[r²SCAN+U] CaGeN₂ (P2₁2₁2₁): volume = 13.0 A^3/atom
[r2SCAN] TaCdBa₂O₆ (Fm-3m): volume = 14.7 A^3/atom
[HSE06] Zr₈Hf₇GeO₃₂ (I-42m): volume = 11.0 A^3/atom
[r²SCAN+rVV10] InZn₃PSe₃ (R3m): volume = 23.3 A^3/atom
[HSE06] CsSbO3 (R-3): volume = 22.1 A^3/atom
[r2SCAN] ZnTi6N4 (Cmcm): volume = 11.2 A^3/atom
[r2SCAN] TaScCN (R3m): volume = 11.3 A^3/atom
[r²SCAN+rVV10] BaPtF4 (I4/mcm): volume = 17.3 A^3/atom